First-principles data

[DFT-PBEsol] ordered Ba0.5Sr0.5PtGa [P-3m1, no. 164]: electrical resistivity at 300 K = 23.1 uOhm cm